Calculated properties

Q: What does r²SCAN give for Al3RhNb2 (P6_3/mmc)?
A: The mean ε2 over 800–2500 nm (interband only, no Drude term) is 42.

Task: estimate the r²SCAN result for Sr2Cu4AsP3 (P-4m2).
Answer: mean ε2 over 800–2500 nm (interband only, no Drude term) 14

Task: estimate the r²SCAN result for LiMnH3 (Pmmn).
Answer: mean ε2 over 800–2500 nm (interband only, no Drude term) 11

Task: estimate the r²SCAN result for Zr2P3S (P4mm).
Answer: mean ε2 over 800–2500 nm (interband only, no Drude term) 11

Task: estimate the r²SCAN result for YRh4In3 (R-3m).
Answer: mean ε2 over 800–2500 nm (interband only, no Drude term) 26

Task: estimate the r2SCAN+rVV10 result for PtBa2Sb2 (C2/m).
Answer: mean ε2 over 800–2500 nm (interband only, no Drude term) 11

Q: What does r²SCAN give for HfSc2P (Cmcm)?
A: The mean ε2 over 800–2500 nm (interband only, no Drude term) is 25.

Q: What does r²SCAN give for MgY4 (I4/mmm)?
A: The mean ε2 over 800–2500 nm (interband only, no Drude term) is 27.

Q: What does r²SCAN give for SnSc (I4_1/amd)?
A: The mean ε2 over 800–2500 nm (interband only, no Drude term) is 24.

Task: estimate the r2SCAN+U result for NiCa2O4 (I4/mmm).
Answer: mean ε2 over 800–2500 nm (interband only, no Drude term) 5.3

Task: estimate the r²SCAN result for Ti4Ru3Ir (Pmmm).
Answer: mean ε2 over 800–2500 nm (interband only, no Drude term) 25

Q: What does r²SCAN give for ScZrNiSi2 (C2/m)?
A: The mean ε2 over 800–2500 nm (interband only, no Drude term) is 29.

Q: What does r²SCAN give for In5CuY3 (P-62m)?
A: The mean ε2 over 800–2500 nm (interband only, no Drude term) is 34.

Task: estimate the r²SCAN result for TiZr3Sc3N8 (R-3m).
Answer: mean ε2 over 800–2500 nm (interband only, no Drude term) 0.69

Task: estimate the r²SCAN result for Mo2TaB4 (Immm).
Answer: mean ε2 over 800–2500 nm (interband only, no Drude term) 56

Task: estimate the r²SCAN result for AuCuTi4N2 (P-6m2).
Answer: mean ε2 over 800–2500 nm (interband only, no Drude term) 46